Simulation summary

## HfTiN2 in P2/m, neutral hafnium monovacancy (V_Hf) (site 2 of 2), vs. pure elements, 24 atoms/cell
PET-OMat-S (machine-learned potential) results
formation enthalpy: 2.77 eV

## Ga2NP in R3m
DFT-PBE results
formation energy from the elements: -0.18 eV/atom